Simulation summary

PBEsol gives a neutral Al-on-Ce antisite in CePdAl3 [I4mm] (25-atom cell) a mean outward NN displacement Δr around the defect of 0.004 Å and a displacement d_max of the most displaced host atom of 0.232 Å.
HISS predicts that a (11-20) surface slab of Ni2Ga2Al (thickness ≈ 8 Å, indices referred to the ordered cell) has a calculated electronic band gap of 0.00 eV.
SG4 gives TaNbW6S12Se4 [Imm2] (remark: doubtful: it includes the strain energy of another functional's geometry) an enthalpy of mixing ΔH_mix from the P-6m2 end members NbW3S6Se2 and TaW3S6Se2 of -0.137 meV atom⁻¹.
PBEsol gives a (11-20) slab of Ru2Co [P-6m2] (5.3 Å thick film) an E_surf of 3.46 J/m2.
PBEsol predicts that Ba2OsHO6 [Cm] (remark: not the ground state; doubtful: the moment doesn't fit the electron count, so bands are partly filled on this k-mesh) has a largest local magnetic moment (spin contribution) of 0.397 Bohr magnetons.
PBEsol gives a (001) slab of CaMn4Ge6 [I-42m] (4.4 Å thick film) a work function Φ of 4.44 eV.
r2SCAN gives a (110) surface slab of CrZn4 (slab thickness ca. 13 Å, Miller indices {210} in the underlying cubic lattice, Ag substitution at the outermost Zn positions) a D(E) averaged from about 0.2 eV below to about 0.2 eV above EF of 0.299 states/eV per atom and a spin polarization ratio near the Fermi energy of -7.98 %.
r2SCAN predicts that a (11-20) slab of SrIrCuZn [R3m] (4.3 Å thick film) has a work function Φ of 3.72 eV.
vdW-DF3-opt1 predicts that a (110) slab of RuRhAlSi [F-43m] (8.3 Å thick film) has a work function Φ of 5.09 eV.
HSE06 predicts that a (10-10) slab of CaCu2Si [P6_3/mmc] (3.5 Å thick film) (remark: doubtful) has a D(E) averaged from about 0.2 eV below to about 0.2 eV above EF of 0.263 states/eV per atom.
WC predicts that Sc5SiSe4 [I4/m] has a D(E) averaged from about 0.4 eV below to about 0.4 eV above EF of 0.488 states/eV per atom.
mBEEF predicts that a neutral Br interstitial in MoOBr4 [I4] (vs. pure elements, 30 atoms/cell) (remark: doubtful: it includes the strain energy of another functional's geometry) has a formation energy of 1.50 eV.
r2SCAN gives Au4In3Sn3 [P3m1] a D(E) averaged from about 0.4 eV below to about 0.4 eV above EF of 0.317 states/eV per atom.
PET-OMat-S (machine-learned potential) predicts that substitutional Sb on the Sn site in LaPtSn [P31m] (1 in every 9 substituted) has a substitutional energy of 0.11 eV.
sX-LDA predicts that a (110) slab of Rb2PdCl3I [Amm2] (6.2 Å thick film) has a CBM depth below vacuum of 3.90 eV.
HSE06 predicts that Sn substituting for Bi in β-CsBiS2 [P21/c] (1 in 8) has a calculated widest band gap in the vicinity of the Fermi level of 1.361 eV and a calculated gap between the highest occupied and lowest unoccupied levels of 0.000 eV. In the lab, undoped CsBiS2 (β, CsSbS2 type, P21/c) shows a band gap of 1.43 eV.
r2SCAN gives a neutral Cu interstitial in ZrCuSn [P31m] (27-site supercell) a D(E) averaged from about 0.4 eV below to about 0.4 eV above EF of 0.466 states/eV per atom.
PBEsol+D3 predicts that a (11-20) slab of BaCu2Se2 [P-3m1] (8.3 Å thick film) has a valence band maximum below the vacuum level of 3.40 eV.
BEEF-vdW predicts that Cu2ZnGaTe4 [I-42m] has a D(E) averaged from about 0.4 eV below to about 0.4 eV above EF of 0.444 states/eV per atom.
PBEsol+DMFT gives a (010) slab of CoNi2Se4 [C2/m] (7.2 Å thick film) a largest paramagnetic-state d-shell local moment at long times of 0.185 Bohr magnetons, a maximum equal-time d-shell moment of 1.471 Bohr magnetons and a QP mass enhancement of 1.295.
PBEsol predicts that a (10-10) slab of RuCuZn2 [R-3m] (7.7 Å thick film) has a D(E) averaged from about 0.2 eV below to about 0.2 eV above EF of 0.610 states/eV per atom.
PBEsol gives a (10-10) slab of Be2Ru [P6_3/mmc] (7.5 Å thick film) a D(E) averaged from about 0.2 eV below to about 0.2 eV above EF of 0.723 states/eV per atom.
PBEsol+DMFT gives substitutional Au on the Ag site in Ni4AgIn [F-43m] (1 in every 4 substituted) (remark: not the ground state) a largest paramagnetic-state d-shell local moment at long times of 0.186 Bohr magnetons and a maximum equal-time d-shell moment of 1.004 Bohr magnetons.
r2SCAN+SOC gives a (11-20) slab of SrCaNF [R3m] (10.8 Å thick film) a valence band maximum below the vacuum level of 2.70 eV.